crystal, space group, lab value, theory, remark, formation energy [eV per atom]
hexagonal Pb₂W, #180, -, LAK, doubtful: it includes the strain energy of another functional's geometry, 1.34
trigonal Al₂Cr₃Ti₃C₄, #164, -, PBE, doubtful: it includes the strain energy of another functional's geometry, -0.48
monoclinic ordered SnS₁.₂₅Se₀.₇₅, #8, -, PBE+D3(BJ), -, -0.46
monoclinic Ni₃PdSi₄, #6, -, PBE, -, -0.49
tetragonal SnTiSr₂O₆, #123, -, RPBE, doubtful: it includes the strain energy of another functional's geometry, -2.45
tetragonal GaAuBa₂Br₈, #99, -, PET-MAD-S 1.6 (machine-learned potential), doubtful: it includes the strain energy of another functional's geometry, -1.53
hexagonal tungsten silicide, #180, "WSi2 (C11 tetragonal, I4/mmm): formation enthalpy -22 kcal/mol, or -0.318 eV/atom", SevenNet-0 (machine-learned potential), -, -0.38
rhombohedral PbSiAs₂, #160, -, PBE+D3, doubtful: it includes the strain energy of another functional's geometry, 0.12
21R-SiC, R3m, "SiC (β, cubic, F-43m): formation enthalpy -65.3 kJ/mol (298 K)", PBE, doubtful: it includes the strain energy of another functional's geometry, -0.27
orthorhombic CdSbSnI, #59, -, RPBE, doubtful: it includes the strain energy of another functional's geometry, -0.09
tetragonal AuInO, #123, -, PBE, doubtful: it relaxed to a cell whose proportions differ from the given one's by over 8%, 0.03
ZrNbO4, P-4m2, -, PBE, -, -2.87
rhombohedral ordered In₀.₅Ga₀.₅Bi, #166, -, vdW-DF-cx, -, 0.06
orthorhombic ordered VZr₀.₅Ti₀.₅N₂, #25, -, r2SCAN, doubtful: it includes the strain energy of another functional's geometry, -1.50
trigonal BiAuTe₂, #156, -, PBEsol, -, 0.07
trigonal Nb₃SnPb₂O₉, #164, -, r2SCAN, -, -2.12
monoclinic ordered Sc₀.₅In₀.₅N, #10, -, PET-MAD-S 1.6 (machine-learned potential), -, -1.07
hexagonal SnSi₂, #191, -, PBEsol, doubtful: it includes the strain energy of another functional's geometry, 0.36
cubic TiSnBa₂O₆, #225, -, rSCAN, -, -2.99
SbB3O6, C2, -, WC, doubtful: it includes the strain energy of another functional's geometry, -2.18
defect chalcopyrite CdIn2Se4, I-4, -, PBE, -, -0.59
cubic ScGe₂TaS₆, #225, -, PET-OMAD-S (machine-learned potential), -, -0.39
rhombohedral SnGa₃Pt₂, #160, -, PBE, -, -0.54
cubic Co₂Nb₃Si, #227, -, PBE, -, -0.38